Computed values

Al4CO4 (Cmc21) was studied in r2SCAN, where its energy above the hull (EAH) equals 0.0 meV per atom, its cohesive energy of the solid equals 6.21 eV per atom and its D_calc equals 2.74 g/cm³. Within DD-RSH-CAM, P on Si's site in La2Si2O7 (C2/m) is found to have a transition level ε(-/+) measured from the VBM of 6.66 eV and a transition level ε(-/+) measured down from the CBM of 1.47 eV. Within r2SCAN, the Zr3Fe(20-1) surface (C2/m) (terminated by Zr over ZrFe) is found to have an outward shift δz of outer Zr atoms with respect to mid-slab of -0.47 Å. Ga on Zr's site next to Ti on Zr's site in monoclinic ZrO2 (P21/c) was studied in r2SCAN, where its transition level ε(-/0) measured from the VBM equals 0.22 eV, its transition level ε(2-/-) measured from the VBM equals 3.57 eV and its transition level ε(3-/2-) measured from the VBM equals 4.35 eV. Within r2SCAN with HSE06 band edges, Sc_Cu in 3R-CuScO2 (in the growth regime where the defect forms most readily) is found to have a formation energy at the VBM for charge state +2 of 1.61 eV, a formation energy at the VBM for charge state +1 of 3.73 eV, a formation energy at the VBM for charge state 0 of 6.16 eV, a formation energy at the VBM for charge state -1 of 9.05 eV, a formation energy at the VBM for charge state -2 of 12.22 eV and a formation energy at the VBM for charge state -3 of 15.86 eV. The Ga_In–v_In pair in cubic In2O3 was studied in r2SCAN, where its metastable transition level ε(2-/-) measured from the VBM equals 1.60 eV and its metastable transition level ε(3-/2-) measured from the VBM equals 1.31 eV. Within RPA+ on r2SCAN's orbitals, v_Si-mediated B_Si diffusion in Si (q=0, unpaired electrons: 1) (remark: r2SCAN's gap at that k-point is only 0.49 eV in one structure, and the RPA is unsure at small gaps; The program warned of lost_moment; this method missed its lab check) is found to have an activation energy for 3D migration of 2.34 eV. The N_O–Si_Hf pair in monoclinic HfO2 (P21/c) was studied in PBE0 (remark: some electrons of N_O–Si_Hf(-2) may be the host's own), where its binding energy (positive means attraction) for (N_O-Si_Hf)′′ formed from N_O′ + Si_Hf′ equals -0.22 eV.